First-principles data

Q: What does DFT-r2SCAN give for MnRh2Se4 (Fd-3m)?
A: The calculated least direct gap is 0.74 eV.